K<sub>10</sub>Co<sub>4</sub>O<sub>9</sub> [P1, No. 1]; r2SCAN+U; min. optical phonon freq. (Γ point) 44 cm⁻¹
EuLu<sub>2</sub>O<sub>4</sub> [Pnma, No. 62]; r²SCAN; min. optical phonon freq. (Γ point) 55 cm⁻¹
MgVO<sub>3</sub> [Cmcm, No. 63]; r2SCAN+U; min. optical phonon freq. (Γ point) 93 cm⁻¹
MgMnGe<sub>2</sub>O<sub>6</sub> [R3, No. 146]; r2SCAN+U; min. optical phonon freq. (Γ point) 175 cm⁻¹
MgMn2SnO6 [R3]; r²SCAN; min. optical phonon freq. (Γ point) 151 cm⁻¹
LaBi4Fe5O15 [P1]; r2SCAN+U; min. optical phonon freq. (Γ point) 31 cm⁻¹
LaMo<sub>2</sub>O<sub>6</sub> [P2<sub>1</sub>, No. 4]; r2SCAN+U; min. optical phonon freq. (Γ point) 69 cm⁻¹
Li<sub>5</sub>MnF<sub>8</sub> [Cmmm, No. 65]; r2SCAN+U; min. optical phonon freq. (Γ point) 47 cm⁻¹
Ba<sub>3</sub>NiO<sub>4</sub> [R3c, No. 161]; r²SCAN; min. optical phonon freq. (Γ point) 59 cm⁻¹
Ca<sub>3</sub>FeRhO<sub>6</sub> [R-3c, No. 167]; r²SCAN; min. optical phonon freq. (Γ point) 140 cm⁻¹
Sc3VO6 [R-3]; r2SCAN+U; min. optical phonon freq. (Γ point) 150 cm⁻¹
Ag<sub>2</sub>HgI<sub>4</sub> [P-42m, No. 111]; r2SCAN+rVV10; min. optical phonon freq. (Γ point) 20 cm⁻¹; ω<sub>max</sub>(Γ) with LO–TO splitting 129 cm⁻¹
Gd<sub>6</sub>WO<sub>12</sub> [R-3, No. 148]; r²SCAN; min. optical phonon freq. (Γ point) 85 cm⁻¹
Cs<sub>2</sub>Hg<sub>3</sub>I<sub>8</sub> [Cm, No. 8]; r2SCAN+rVV10; min. optical phonon freq. (Γ point) 12 cm⁻¹; ω<sub>max</sub>(Γ) with LO–TO splitting 162 cm⁻¹
Cd3(TeO3)2Cl2 [C2/m]; r2SCAN+D4; min. optical phonon freq. (Γ point) -49 cm⁻¹; ω<sub>max</sub>(Γ) with LO–TO splitting 803 cm⁻¹
KHgI<sub>3</sub> [Pna2<sub>1</sub>, No. 33]; r2SCAN+rVV10; min. optical phonon freq. (Γ point) 5 cm⁻¹; ω<sub>max</sub>(Γ) with LO–TO splitting 154 cm⁻¹